Simulation summary

Task: estimate the DFT-r2SCAN result for ErPt7 (space group Fm-3m, #225).
Answer: formation energy from the elements -0.55 eV atom⁻¹